{"formula": "Co8IrS8", "sg": "Fm-3m", "xc": "r2SCAN", "unscreened Drude plasma frequency ħω_p [eV]": 2.00, "lowest-energy plasmon [eV]": 4.90, "width of the transparent window on the high-energy side of the plasmon [eV]": 0.00, "fraction of incident sunlight absorbed by an opaque specimen [%]": 46, "visible transmittance T_vis at a film thickness of 10 nm [%]": 18, "mean interband ε″ (800–2500 nm)": 30}
{"formula": "W2Mn3Co", "sg": "R-3m", "xc": "r2SCAN", "unscreened Drude plasma frequency ħω_p [eV]": 3.37, "lowest-energy plasmon [eV]": 22.21, "fraction of incident sunlight absorbed by an opaque specimen [%]": 39, "visible transmittance T_vis at a film thickness of 10 nm [%]": 13, "mean interband ε″ (800–2500 nm)": 48}